Simulation summary

[r2SCAN+rVV10] rhombohedral K₂MnHf₃S₈ [R3m]: EFG Vzz (Mn) = 0.65 ×10²¹ V/m², EFG asymmetry parameter η at the Mn site = 0.02, absolute value of the nuclear quadrupole coupling constant of manganese = 5.18 MHz, maximum manganese nuclear quadrupole resonance (NQR) frequency = 1.56 MHz, EFG Vzz (Hf) = 6.49 ×10²¹ V/m², EFG asymmetry parameter η at the Hf site = 0.22
[r2SCAN+U] orthorhombic Ag₂CuO₂ [Immm]: EFG Vzz (O) = 3.38 ×10²¹ V/m², EFG asymmetry parameter η at the O site = 0.56, absolute value of the nuclear quadrupole coupling constant of oxygen = 2.09 MHz, maximum oxygen nuclear quadrupole resonance (NQR) frequency = 0.595 MHz
[r²SCAN] tetragonal Ti₂RhPd [P4/mmm]: EFG Vzz (Ti) = 0.12 ×10²¹ V/m², EFG asymmetry parameter η at the Ti site = 0.85, absolute value of the nuclear quadrupole coupling constant of titanium = 0.712 MHz, maximum titanium nuclear quadrupole resonance (NQR) frequency = 0.141 MHz, EFG Vzz (Rh) = 3.16 ×10²¹ V/m², EFG asymmetry parameter η at the Rh site = 0.00
[r²SCAN] monoclinic SrYGaS₄ [P2₁/m]: EFG Vzz (Ga) = 2.09 ×10²¹ V/m², EFG asymmetry parameter η at the Ga site = 0.74, absolute value of the nuclear quadrupole coupling constant of gallium = 8.64 MHz, maximum gallium nuclear quadrupole resonance (NQR) frequency = 4.69 MHz
[r2SCAN+rVV10] monoclinic Ag₂In₂Te₃S [C2]: EFG Vzz (S) = -6.70 ×10²¹ V/m², EFG asymmetry parameter η at the S site = 0.79, absolute value of the nuclear quadrupole coupling constant of sulfur = 11.2 MHz, maximum sulfur nuclear quadrupole resonance (NQR) frequency = 6.18 MHz
[r²SCAN] rhombohedral TlLuNb₆Cl₁₈ [R3]: EFG Vzz (Tl) = -2.11 ×10²¹ V/m², EFG asymmetry parameter η at the Tl site = 0.00, EFG Vzz (Lu) = -1.21 ×10²¹ V/m², EFG asymmetry parameter η at the Lu site = 0.00, absolute value of the nuclear quadrupole coupling constant of lutetium = 102 MHz, maximum lutetium nuclear quadrupole resonance (NQR) frequency = 21.9 MHz
[r²SCAN] DyRhBi [P-62m]: EFG Vzz (Bi) = 20.6 ×10²¹ V/m², EFG asymmetry parameter η at the Bi site = 0.78, absolute value of the nuclear quadrupole coupling constant of bismuth = 210 MHz, maximum bismuth nuclear quadrupole resonance (NQR) frequency = 33.2 MHz
[r2SCAN+U+rVV10] FeRu2(CO)6Cl6·3H2O [P-1]: EFG Vzz (Fe) = 17.9 ×10²¹ V/m², EFG asymmetry parameter η at the Fe site = 0.09
[r²SCAN] AgGa(SeO3)2 [Pnma]: EFG Vzz (Ag) = 3.95 ×10²¹ V/m², EFG asymmetry parameter η at the Ag site = 0.14, EFG Vzz (Ga) = -2.94 ×10²¹ V/m², EFG asymmetry parameter η at the Ga site = 0.14, absolute value of the nuclear quadrupole coupling constant of gallium = 12.2 MHz, maximum gallium nuclear quadrupole resonance (NQR) frequency = 6.09 MHz
[r2SCAN+rVV10] cubic HgV₄Te₈ [F-43m]: EFG Vzz (Hg) = 0.00 ×10²¹ V/m², EFG Vzz (V) = 0.36 ×10²¹ V/m², EFG asymmetry parameter η at the V site = 0.00, absolute value of the nuclear quadrupole coupling constant of vanadium = 0.450 MHz, maximum vanadium nuclear quadrupole resonance (NQR) frequency = 0.096 MHz
[r²SCAN] tetragonal La₂Cu₄Ga₃Al [P-4m2]: EFG Vzz (La) = 5.97 ×10²¹ V/m², EFG asymmetry parameter η at the La site = 0.27, absolute value of the nuclear quadrupole coupling constant of lanthanum = 29.8 MHz, maximum lanthanum nuclear quadrupole resonance (NQR) frequency = 6.33 MHz, EFG Vzz (Al) = -1.63 ×10²¹ V/m², EFG asymmetry parameter η at the Al site = 0.00
[r²SCAN] tetragonal Y₂MnGaC [P4/mmm]: EFG Vzz (Y) = -17.0 ×10²¹ V/m², EFG asymmetry parameter η at the Y site = 0.19, EFG Vzz (Mn) = -16.7 ×10²¹ V/m², EFG asymmetry parameter η at the Mn site = 0.00, absolute value of the nuclear quadrupole coupling constant of manganese = 133 MHz, maximum manganese nuclear quadrupole resonance (NQR) frequency = 40.0 MHz